First-principles data

CF4 (space group No. 15) by r2SCAN+rVV10+SOC -> calculated smallest valence-to-conduction band gap at the same k-point 10.58 eV
Ca2HfZr3Ir4 (space group No. 21) by DFT (r2SCAN) -> lattice constant a 6.354 Å, unit-cell edge length b 11.05 Å, lattice constant c 6.356 Å, density 9.685 g/cm^3, ⟨dNN⟩ 2.786 Å
C12Cl8N4O2 (space group No. 12) by r2SCAN+D4 -> heat of formation 0.00 eV/atom
WSe3O12 (space group No. 5), -1% [001] uniaxial strain by DFT (r2SCAN) -> strain energy 0.893 meV per atom, uniaxial stress σ (positive in tension) -2.544 GPa